crystal	symmetry	case	method	frequency at 50% cumulative lattice thermal conductivity [1/cm]	frequency at 90% cumulative lattice thermal conductivity [1/cm]
ScNbIr2Bi2	Pmn2_1	temperature: 300 K	r²SCAN	48	90